Simulation summary

| Formula | Symmetry | Functional | Average Pa Bader charge [e] | Average Si Bader charge [e] | Average B Bader charge [e] |
|---|---|---|---|---|---|
| PaSiB | P-6m2 | r²SCAN | 1.40 | 0.66 | -2.06 |